| Compound | Symmetry | Theory | Magnetic moment [Bohr magnetons per atom] |
|---|---|---|---|
| Bi₂OSe₂ | P4/nmm | vdW-DF-cx | 0.00 |